Computed values

1. U2NiGe2 in C2/m, #12: r2SCAN width of the energy window where the principal components of Re ε differ in sign 0.00 eV, CIE 1976 a,b chroma 2, L* colour parameter 77, CIELAB red–green component -1, CIE b* 2, minimum ħω_p over polarizations 0.98 eV
2. Sc4Sb3Se in Cmmm, #65: r2SCAN width of the energy window where the principal components of Re ε differ in sign 0.00 eV, CIE 1976 a,b chroma 1, L* colour parameter 69, CIELAB red–green component 0.00, CIE b* 0.0, minimum ħω_p over polarizations 3.42 eV
3. MgTi4N5 in Immm, #71: r2SCAN width of the energy window where the principal components of Re ε differ in sign 0.00 eV, CIE 1976 a,b chroma 30, L* colour parameter 58, CIELAB red–green component 26, CIE b* 14, minimum ħω_p over polarizations 3.36 eV
4. Fe3Co7 in C2/m, #12: r2SCAN+rVV10 width of the energy window where the principal components of Re ε differ in sign 0.00 eV, CIE 1976 a,b chroma 1, L* colour parameter 77, CIELAB red–green component 0.00, CIE b* 1, minimum ħω_p over polarizations 7.21 eV
5. Y3Cu2Ga9 in Immm, #71: r2SCAN width of the energy window where the principal components of Re ε differ in sign 0.00 eV, CIE 1976 a,b chroma 3, L* colour parameter 82, CIELAB red–green component -1, CIE b* 2.9, minimum ħω_p over polarizations 3.63 eV
6. Sr2Au3Bi in Fmmm: r2SCAN width of the energy window where the principal components of Re ε differ in sign 0.15 eV, CIE 1976 a,b chroma 6, L* colour parameter 73, CIELAB red–green component 6, CIE b* 2, minimum ħω_p over polarizations 0.81 eV
7. Sn2TeSe in Pm: r2SCAN+rVV10 width of the energy window where the principal components of Re ε differ in sign 0.00 eV, CIE 1976 a,b chroma 7, L* colour parameter 84, CIELAB red–green component -3, CIE b* 6, fraction of incident solar radiation absorbed by a flat surface 40 %
8. W2B in I4/mcm: r2SCAN width of the energy window where the principal components of Re ε differ in sign 0.00 eV, CIE 1976 a,b chroma 1, L* colour parameter 75.4, CIELAB red–green component 0.00, CIE b* -1, minimum ħω_p over polarizations 5.85 eV
9. HoGeSi in Cmcm, #63: r2SCAN width of the energy window where the principal components of Re ε differ in sign 0.00 eV, CIE 1976 a,b chroma 3, L* colour parameter 75.8, CIELAB red–green component 3, CIE b* 1, minimum ħω_p over polarizations 2.99 eV
10. SrCa2Zn4 in Immm, #71: r2SCAN width of the energy window where the principal components of Re ε differ in sign 0.00 eV, CIE 1976 a,b chroma 4, L* colour parameter 87.5, CIELAB red–green component 3, CIE b* 3, minimum ħω_p over polarizations 4.21 eV
11. TaRu6Al5 in Cmmm, #65: r2SCAN width of the energy window where the principal components of Re ε differ in sign 0.00 eV, CIE 1976 a,b chroma 9, L* colour parameter 65.8, CIELAB red–green component -2, CIE b* -9, minimum ħω_p over polarizations 4.44 eV
12. La3Ga3Al in Imm2, #44: r2SCAN+rVV10 width of the energy window where the principal components of Re ε differ in sign 0.00 eV, CIE 1976 a,b chroma 1, L* colour parameter 77, CIELAB red–green component -1, CIE b* 0.0, minimum ħω_p over polarizations 1.45 eV
13. Ti5NbC3 in C2/m, #12: r2SCAN width of the energy window where the principal components of Re ε differ in sign 0.00 eV, CIE 1976 a,b chroma 2, L* colour parameter 73, CIELAB red–green component -2, CIE b* 0.0, minimum ħω_p over polarizations 2.93 eV
14. Hf2ZrGe2 in P4/mbm, #127: r2SCAN width of the energy window where the principal components of Re ε differ in sign 0.00 eV, CIE 1976 a,b chroma 3, L* colour parameter 74, CIELAB red–green component -1, CIE b* 3, minimum ħω_p over polarizations 3.34 eV
15. Hf5Ge3 in P6_3/mcm, #193: r2SCAN width of the energy window where the principal components of Re ε differ in sign 0.00 eV, CIE 1976 a,b chroma 5, L* colour parameter 77, CIELAB red–green component -3, CIE b* 4, minimum ħω_p over polarizations 2.60 eV
16. Pr5Bi4Te in R-3m, #166: r2SCAN width of the energy window where the principal components of Re ε differ in sign 0.00 eV, CIE 1976 a,b chroma 1, L* colour parameter 69, CIELAB red–green component 0.00, CIE b* -1, minimum ħω_p over polarizations 2.53 eV
17. TbOsGa3 in Pm-3m, #221: r2SCAN width of the energy window where the principal components of Re ε differ in sign 0.00 eV, CIE 1976 a,b chroma 2, L* colour parameter 76, CIELAB red–green component 0.00, CIE b* -2, minimum ħω_p over polarizations 3.56 eV
18. MgTa3Fe8 in P3m1, #156: r2SCAN width of the energy window where the principal components of Re ε differ in sign 0.00 eV, CIE 1976 a,b chroma 2, L* colour parameter 80, CIELAB red–green component -1, CIE b* 1, minimum ħω_p over polarizations 2.69 eV
19. ZrTa2N4 in Cmcm, #63: r2SCAN width of the energy window where the principal components of Re ε differ in sign 0.00 eV, CIE 1976 a,b chroma 14, L* colour parameter 62, CIELAB red–green component 3, CIE b* 14, minimum ħω_p over polarizations 2.55 eV
20. Zr4Zn2O in C2/m, #12: r2SCAN width of the energy window where the principal components of Re ε differ in sign 0.00 eV, CIE 1976 a,b chroma 4, L* colour parameter 77.2, CIELAB red–green component -1, CIE b* 4, minimum ħω_p over polarizations 2.44 eV
21. Sn5SbTe4 in I4/mmm, #139: r2SCAN width of the energy window where the principal components of Re ε differ in sign 0.00 eV, CIE 1976 a,b chroma 4, L* colour parameter 88.6, CIELAB red–green component 4, CIE b* 0.0, minimum ħω_p over polarizations 2.44 eV
22. Tb6Ni2Hg in Immm, #71: r2SCAN width of the energy window where the principal components of Re ε differ in sign 0.00 eV, CIE 1976 a,b chroma 5, L* colour parameter 79, CIELAB red–green component 4, CIE b* 4, minimum ħω_p over polarizations 1.51 eV
23. Ta3Se in P4/nmm, #129: r2SCAN width of the energy window where the principal components of Re ε differ in sign 0.00 eV, CIE 1976 a,b chroma 9, L* colour parameter 74, CIELAB red–green component 2, CIE b* 8, minimum ħω_p over polarizations 1.86 eV
24. Ti3TeS5 in P3m1, #156: r2SCAN+rVV10 width of the energy window where the principal components of Re ε differ in sign 0.02 eV, CIE 1976 a,b chroma 15, L* colour parameter 71, CIELAB red–green component -7, CIE b* 13.5, minimum ħω_p over polarizations 0.44 eV